Calculated properties

threefold-coordinated Si atom (O_3≡Si•) near the interface of SiO2 on polar 4H-SiC faces, 4.6 Å into the amorphous SiO2 from interface 1, the Si face, (0001), of 4H-SiC against SiO2, total charge 0, reaction: Si-Cl + H2O → Si-OH + HCl | RPBE (remark: one path at one site in one model; an end point may not be fully relaxed; a higher saddle may be missing; not checked against measurements) | energy of the activated complex (ref. charge-neutral passivated site alone and free H2O) 1.56 eV